We ran r²SCAN on a neutral Ru-on-Mg antisite in MgRuIrSn [F-43m] (32-atom cell, from the pure elements) and found that its formation energy is 2.12 eV.
When trigonal Sc2AuGa3 (11-20) [#156] (thickness t = 4.3 Å) is calculated with PBEsol, the surface energy is 1.46 J/m².
When neutral V_Ge in trigonal Ca3AuIn3Ge2 [#157] (27-site supercell) is calculated with PBEsol, the density of states within about 0.4 eV of the Fermi level is 0.274 states/eV per atom.
We ran PET-OMAD-S (machine-learned potential) on tetragonal MgTaIr2 [#123] and found that its bulk modulus is 172 GPa.